Simulation summary

When Al on Zr's site next to La on Hf's site in HfZrO4 (space group Pc) (an ordered alloy) is calculated with HSE06 (remark: the host may rearrange around Al_Zr–La_Hf(0)), the metastable (−/0) defect level above the top of the valence band is 1.84 eV and the metastable (−/0) defect level below the bottom of the conduction band is 3.74 eV. We ran PBE0 on S on the N site adjacent to S on the N site (SN–SN) in zinc blende boron nitride and found that its metastable (+/2+) defect level above the top of the valence band is 5.63 eV and its metastable (0/+) defect level above the top of the valence band is 5.43 eV.